Calculations on MnS (P63/mmc) with r²SCAN yield a calculated smallest direct gap of 1.666 eV. With HSE06@PBE, we obtain for B1 zinc oxide (sheared by +4.5% between the [110] and [001] axes) a calculated E_g of 2.4 eV. Experimentally, unstrained ZnO (wurtzite, P63mc) has a band gap of 3.37 eV (bulk). With GGA-PBEsol, we obtain for CdZnSnO4 (Imma) an enthalpy of formation of -1.4 eV per atom. With HSE06@PBE, we obtain for Ga2BAs3 (Imm2) a calculated smallest direct gap of 1.339 eV. Calculations on Sr2HfRuO6 (I4/m) with r²SCAN yield an average DOS within approximately ±0.2 eV of the Fermi level of 0.268 states/eV per atom, a spin polarisation of the electronic states near the Fermi level of -100 % and a largest on-site spin moment of 1.122 μB. With DFT-LDA, we obtain for TiZrHf2S8 (P-42m) (5 GPa) a volume per atom of 18 Å³/atom. Calculations on SnCdMg4O6 (P-3m1) with PET-OMat-S (machine-learned potential) yield a volume per atom of 11 Å³/atom. Calculations on In2GaAl3Sb6 (Cm) with GGA-PBE (remark: doubtful: the gap is so narrow that the bands may be inverted) yield an electron band mass of 0.02 m_e.